First-principles data

Crystal	Case	Functional	Remark	Adsorption energy before reaction (negative if bound) [eV]	Reaction energy (from the separated reactants to the product) [eV]
clean AlN(000-1)-(2×2) with Al adatoms	reaction N2H4(g) → NH2* + NH2* (dissociative adsorption; NH2 goes to the Al adatom and NH2 to the N rest atom) at an adatom and the nearest rest atom (bare Al and bare N), in-plane supercell area 1.00 nm²	ωB97M-V//r2SCAN+rVV10	not checked against measurements	-2.25	-3.35